[ωB97X-D3(BJ)] activated complex of the insertion SiH(CH₃)₃(g) + GeH₂(g) → CH₃Si(CH₃)₂GeH₃(g), singlet PES: absolute value of the imaginary frequency = 366 cm^-1, Hirshfeld charge of the first reactant fragment = 0.11 e
[hybrid DFT (HSE06)] α-GeSe [Pnma], interstitial Pd (remark: a lower state may be missing; a charge may not be stable; this method missed its lab check on levels): zero-phonon line for electron capture in charge state +1 = 0.99 eV